DFT results

HSE06 hybrid DFT gives an isolated sheet of gallium(II) telluride (+0.8% biaxial strain in its plane) an ionization potential (IP) of 5.69 eV.
DFT (PBE) predicts that TiTaW (space group No. 74) (-1.2% uniaxial strain along [001]) has a mean density of states in a window of roughly ±0.2 eV centred on EF of 0.931 states/eV per atom.
LAK predicts that WSnSe₄ (space group No. 187) (+1.2% biaxial strain in the (0001) plane) has a mean density of states in a window of roughly ±0.2 eV centred on EF of 0.169 states/eV per atom.
DFT-LDA predicts that MnSe (space group P63/mmc) has a bulk modulus K of 66 GPa.